{"formula": "the gas-phase reaction Al(CH3)2F → Al(CH2)F + CH4", "xc": "ωB97M-V//PBE0-D3(BJ)", "remark": "this method missed its lab check on main-group barriers", "one-step enthalpy of activation, 298 K [kJ/mol]": 343.1}
{"formula": "gas-phase reaction SiH3CH3 → SiHCH3 + H2", "xc": "ωB97M-V//PBE0-D3(BJ) in PySCF", "remark": "this method missed its lab check on main-group barriers", "one-step enthalpy of activation, 298 K [kJ/mol]": 253.6}
{"formula": "gas-phase reaction Ca(NEt2)2 → CaH(NEt2) + EtN=CHMe", "xc": "ωB97M(2)//PBE0-D3(BJ)", "remark": "not checked against measurements; the saddle lies below the separated products", "Δ‡H at 298 K (one step) [kJ/mol]": 90.0}
{"formula": "gas-phase reaction HfEt4 + NH3 → HfEt3(NH2) + C2H6", "xc": "r²SCAN-D4//PBE0-D3(BJ)", "remark": "not checked against measurements; the barrier from the reactants' complex may be much higher", "apparent enthalpy barrier of the single step at 298 K, relative to infinitely separated reactants [kJ/mol]": 13.2}
{"formula": "gas-phase reaction CoCp(CO)2 + Si(NH2)4 → Co(NHSi(NH2)3)(CO)2 + CpH", "case": "second reactant: a molecular model of an amino group; surface modeled: silicon nitride", "xc": "PW6B95-D3(BJ)//ωB97X-D3(BJ)", "remark": "not checked against measurements; another of the model's groups binds in the highest saddle, which may lie too low", "transition-state enthalpy relative to the separated reactants at 298 K for the triplet pathway [kJ/mol]": 132.9}
{"formula": "gas-phase reaction Ti(C5Me5)(OMe)3 + HF → TiF(OMe)3 + C5Me5H", "xc": "PBE0-D3(BJ)", "remark": "not checked against measurements; the barrier from the reactants' complex may be much higher", "apparent enthalpy barrier of the single step at 298 K, relative to infinitely separated reactants [kJ/mol]": 68.7, "entropy of activation at 298 K and 1 bar (elementary step, from separated reactants) [J/(mol K)]": -143}
{"formula": "gas-phase reaction MoI3 + SiH4 → MoHI2 + SiH3I", "xc": "PBE0-D3(BJ)", "remark": "not checked against measurements; the saddle lies below the separated products; oxidative addition wasn't searched", "apparent enthalpy barrier of the single step at 298 K, relative to infinitely separated reactants [kJ/mol]": 29.2, "entropy of activation at 298 K and 1 bar (elementary step, from separated reactants) [J/(mol K)]": -144}
{"formula": "gas-phase reaction Co(Me-amd)2 → CoH(Me-amd) + CH3NC(CH3)NCH2", "case": "Me-amd: N,N'-dimethylacetamidinate", "xc": "RPBE//ωB97M-V", "remark": "the same calculation in ωB97M-V missed its lab check on main-group barriers; the saddle lies below the separated products; a ground state's spin is unsure; a bond opens before this saddle, over an unknown barrier", "one-step enthalpy of activation, 298 K [kJ/mol]": 142.3}
{"formula": "gas-phase reaction Zn(nPr)Cl → ZnHCl + propene", "xc": "CCSD(T)//PBE0-D3(BJ)", "remark": "not checked against measurements", "Δ‡H at 298 K (one step) [kJ/mol]": 204.0}
{"formula": "gas-phase reaction Sn(OtBu)4 + H2O → Sn(OH)(OtBu)3 + tBuOH", "xc": "PBE0-D3(BJ)", "remark": "not checked against measurements; the saddle lies below the separated products; the barrier from the reactants' complex may be much higher", "apparent enthalpy barrier of the single step at 298 K, relative to infinitely separated reactants [kJ/mol]": 4.8, "entropy of activation at 298 K and 1 bar (elementary step, from separated reactants) [J/(mol K)]": -157}
{"formula": "gas-phase reaction SnH3(iPr) → SnH4 + propene", "xc": "ωB97M-V//PBE0-D3(BJ)", "remark": "not checked against measurements", "Δ‡H at 298 K (one step) [kJ/mol]": 344.9, "single-step Gibbs free energy barrier at 298 K and 1 bar [kJ/mol]": 345, "single-step Gibbs free energy barrier at 500 K and 1 bar [kJ/mol]": 344, "single-step Gibbs free energy barrier at 700 K and 1 bar [kJ/mol]": 344}
{"formula": "gas-phase reaction HfI4 + Si(OH)(NH2)3 → Hf(OSi(NH2)3)I3 + HI", "case": "second reactant: a molecular model of a silanol on nitride; surface modeled: silicon nitride", "xc": "ωB97M-V//ωB97X-D3(BJ)", "remark": "not checked against measurements; another of the model's groups binds in the highest saddle, which may lie too low", "enthalpy of the singlet transition state relative to the separated reactants at 298 K [kJ/mol]": -53.0}
{"formula": "the gas-phase silylation InCl3 + Si2H6 → In(SiH3)Cl2 + SiH3Cl", "xc": "r²SCAN-D4//ωB97X-D3(BJ)", "remark": "not checked against measurements", "enthalpy of the singlet transition state relative to the separated reactants at 298 K [kJ/mol]": 93.0}
{"formula": "gas-phase reaction Al(Me-amd)Cl2 → Al(CH3)Cl2 + CH3NCNCH3", "case": "Me-amd: N,N'-dimethylacetamidinate", "xc": "RPBE//PBE0-D3(BJ)", "remark": "the same calculation in ωB97M-V missed its lab check on main-group barriers; a bond opens before this saddle, over an unknown barrier", "one-step enthalpy of activation, 298 K [kJ/mol]": 218.8}
{"formula": "gas-phase reaction tmeda → CH3N(CH3)CHCH2 + HN(CH3)2", "case": "tmeda: tetramethylethylenediamine", "xc": "PBE0-D3(BJ)", "remark": "the same calculation in ωB97M-V missed its lab check on main-group barriers", "one-step enthalpy of activation, 298 K [kJ/mol]": 252.9, "S(TS) − S(reactants) at 298 K and 1 bar, single step [J/(mol K)]": 8}
{"formula": "gas-phase reaction BMe2(NHEt) → BHMe2 + HN=CHMe", "xc": "PBE0-D3(BJ)", "remark": "not checked against measurements; the saddle lies below the separated products", "Δ‡H at 298 K (one step) [kJ/mol]": 226.1, "molar entropy of activation for one step at 298 K and 1 bar [J/(mol K)]": -17}
{"formula": "gas-phase reaction TiCl3(NEt2) → TiHCl3 + EtN=CHMe", "xc": "ωB97M(2)//PBE0-D3(BJ)", "remark": "not checked against measurements; the saddle lies below the separated products", "Δ‡H at 298 K (one step) [kJ/mol]": 201.5}
{"formula": "homogeneous gas reaction RuOF4 + NH3 → Ru(NH2)(OH)F4 (addition route)", "xc": "PBE0-D3(BJ)//ωB97X-D3(BJ)", "remark": "not checked against measurements; spin-contaminated", "transition-state enthalpy relative to the separated reactants at 298 K for the triplet pathway [kJ/mol]": 75.7}
{"formula": "gas-phase reaction TaO(OiPr)3 → TaO(OH)(OiPr)2 + propene", "xc": "r²SCAN-D4//PBE0-D3(BJ)", "remark": "not checked against measurements", "Δ‡H at 298 K (one step) [kJ/mol]": 217.1}
{"formula": "gas-phase abstraction Ir(MeCp)(chd) + CH3 → Ir(cyclo[C(CH2)CHCHCHCH])(chd) + CH4", "case": "chd: 1,3-cyclohexadiene", "xc": "PW6B95-D3(BJ)//ωB97X-D3(BJ)", "remark": "the same calculation in ωB97M-V missed its lab check on activation energies", "enthalpy of activation at 298 K (doublet pathway, from separated reactants) [kJ/mol]": 33.0}
{"formula": "gas-phase reaction Si(OCH3)3(CH2CH2CH3) + SiF(OSiH3)3 → SiF(OCH3)2(CH2CH2CH3) + Si(OCH3)(OSiH3)3", "case": "second reactant: a molecular model of a fluoride; surface modeled: silica", "xc": "r²SCAN-D4//ωB97X-D3(BJ)", "remark": "not checked against measurements; part of the path wasn't followed, so the barrier may be higher", "enthalpy of the singlet transition state relative to the separated reactants at 298 K [kJ/mol]": 55.6}
{"formula": "gas-phase reaction In(NiPr2)3 → InH(NiPr2)2 + iPrN=CMe2", "xc": "ωB97M(2)//PBE0-D3(BJ)", "remark": "not checked against measurements", "Δ‡H at 298 K (one step) [kJ/mol]": 130.3}
{"formula": "the gas-phase reaction La(dmap)3 + H2O → La(OH)(dmap)2 + Hdmap", "case": "dmap: 1-dimethylamino-2-propoxo", "xc": "ωB97M-V//PBE0-D3(BJ)", "remark": "not checked against measurements; the saddle lies below the separated products; the reactants first form a complex; the barrier from the reactants' complex may be much higher", "apparent enthalpy barrier of the single step at 298 K, relative to infinitely separated reactants [kJ/mol]": -61.4, "one-step free-energy barrier at T = 298 K and p = 1 bar, measured from the isolated reactants [kJ/mol]": -12, "one-step free-energy barrier at T = 500 K and p = 1 bar, measured from the isolated reactants [kJ/mol]": 21, "one-step free-energy barrier at T = 700 K and p = 1 bar, measured from the isolated reactants [kJ/mol]": 53}
{"formula": "gas-phase reaction BiH2(NEtMe) → BiH + HNEtMe", "xc": "PBE0-D3(BJ)", "remark": "not checked against measurements; the products need a change of spin", "Δ‡H at 298 K (one step) [kJ/mol]": 126.3, "molar entropy of activation for one step at 298 K and 1 bar [J/(mol K)]": -3}
{"formula": "Rh(CH2CHCH2)(CO) + Si2H6 → Rh(CH2CHCH2)(SiH3)2(CO) (gas phase, oxidative addition)", "xc": "PW6B95-D3(BJ)//ωB97X-D3(BJ)", "remark": "the same calculation in ωB97M-V missed its lab check on activation energies", "enthalpy of the singlet transition state relative to the separated reactants at 298 K [kJ/mol]": -123.3}
{"formula": "gas-phase reaction Ru(C2H5)Cp(CO)2 + Si(NH2)4 → Ru(NHSi(NH2)3)(C2H5)(CO)2 + CpH", "case": "second reactant: a molecular model of an amino group; surface modeled: silicon nitride", "xc": "r²SCAN-D4//ωB97X-D3(BJ)", "remark": "not checked against measurements; the saddle lies below the separated products; another of the model's groups binds in the highest saddle, which may lie too low", "enthalpy of the singlet transition state relative to the separated reactants at 298 K [kJ/mol]": 67.0}
{"formula": "gas-phase reaction between VCl4 and atomic H yielding VCl3 and HCl by abstraction", "xc": "CCSD(T)//ωB97X-D3(BJ)", "remark": "the same calculation in ωB97M-V missed its lab check on activation energies; its basis overbinds saddles with such heavy atoms, so the barrier is probably too low", "transition-state enthalpy relative to the separated reactants at 298 K for the triplet pathway [kJ/mol]": 13.2}
{"formula": "the gas-phase reaction SbH2(OEt) → SbH3 + MeCHO", "xc": "CCSD(T)//PBE0-D3(BJ)", "remark": "not checked against measurements", "Δ‡H at 298 K (one step) [kJ/mol]": 229.4}
{"formula": "gas-phase reaction HfCpCl3 + Si(NH2)(OSiH3)3 → Hf(NH2)Cl3 + Si(OSiH3)3(cyclo[CHCHCHCHCH])", "case": "second reactant: a molecular model of an amino group on oxide; surface modeled: silicon oxynitride", "xc": "PW6B95-D3(BJ)//ωB97X-D3(BJ)", "remark": "not checked against measurements; the saddle lies below the separated products; another of the model's groups binds in the highest saddle, which may lie too low", "enthalpy of the singlet transition state relative to the separated reactants at 298 K [kJ/mol]": 90.3}
{"formula": "the gas-phase reaction SiCl3(CH2CH2CH3) + cyclo[NHSiH2NHSiH2] → SiCl2(CH2CH2CH3)(cyclo[NSiH2NHSiH2]) + HCl", "case": "second reactant: a molecular model of a silazane ring of two Si; surface modeled: silicon nitride", "xc": "ωB97M-V//ωB97X-D3(BJ)", "remark": "not checked against measurements; a structure keeps a stray imaginary mode; part of the path wasn't followed, so the barrier may be higher", "enthalpy of the singlet transition state relative to the separated reactants at 298 K [kJ/mol]": 43.7}
{"formula": "the gas-phase abstraction Ir(EtCp)(cod) + OH → Ir(cyclo[C(CHCH3)CHCHCHCH])(cod) + H2O", "case": "cod: 1,5-cyclooctadiene", "xc": "r²SCAN-D4//ωB97X-D3(BJ)", "remark": "the same calculation in ωB97M-V missed its lab check on activation energies", "enthalpy of activation at 298 K (doublet pathway, from separated reactants) [kJ/mol]": -48.2}
{"formula": "gas-phase reaction SiMe3(NMe2) → SiHMe3 + MeN=CH2", "xc": "r²SCAN-D4//PBE0-D3(BJ)", "remark": "not checked against measurements", "Δ‡H at 298 K (one step) [kJ/mol]": 321.3}